DFT results

TlHf9TaO21 in P-1; DFT (r2SCAN); V/N: 12 Å³/atom